DFT results

r²SCAN+rVV10 run on SmHgW2O8 in P-1 finished: ρ_calc = 7.80 g/cm^3, E_compound − E_competing phases = 42 meV per atom